At the GGA-PBEsol level, Ti2SiGe (C2/m, monoclinic) (-1.2% biaxial strain parallel to (001)) shows a first-shell Si bond distance (max.) of 3.079 Å and a lattice strain perpendicular to the (001) planes of 1.666 %.
At the GGA-PBE level, Y2Al2GeSi (C2/m) (+3% biaxial strain in the (100) plane) shows a first-shell Si bond distance (max.) of 3.109 Å and a lattice strain perpendicular to the (100) planes of -1.006 %.
At the r²SCAN level, W3Mo2Si10 (Fmmm, orthorhombic) shows a first-shell Si bond distance (max.) of 2.633 Å.
According to GGA-PBE, HfTaSi4 (F222, orthorhombic) has a first-shell Si bond distance (max.) of 3.310 Å.
According to GGA-PBEsol, SnSi2 (Cm) (+1.2% uniaxial strain along [100]) has a first-shell Si bond distance (max.) of 2.595 Å and an average lateral strain of -0.301 %.
At the GGA-PBE level, Pt3PdSi4 (Pm, monoclinic) (-2% uniaxial strain parallel to [100]) shows a first-shell Si bond distance (max.) of 2.863 Å and an average lateral strain of 0.633 %.
At the PBE+D3(BJ) level, Pt3Ni2Ge2Si3 (Cmmm, orthorhombic) (at 4 gigapascals) shows a first-shell Si bond distance (max.) of 2.683 Å and a volumetric strain of -2.847 %.
According to GGA-PBEsol, GeSi7 (Amm2) (+1% biaxial strain in the (100) plane) has a first-shell Si bond distance (max.) of 2.414 Å.